Task: estimate the DFT (PBEsol) result for Pd3Sn (space group Pmmn) (+1.6% biaxial strain in the (100) plane, other dimensions held).
Answer: average DOS within approximately ±0.2 eV of the Fermi level 0.394 states/eV per atom, strain energy 9.633 meV per atom and average in-plane stress (tensile positive) 5.909 GPa

Task: estimate the DFT (PBEsol) result for TaRuO₄ (space group Cmmm, No. 65).
Answer: average DOS within approximately ±0.2 eV of the Fermi level 0.583 states/eV per atom, spin polarisation of the electronic states near the Fermi level -46.07 % and largest local spin magnetic moment μ_spin 0.715 μB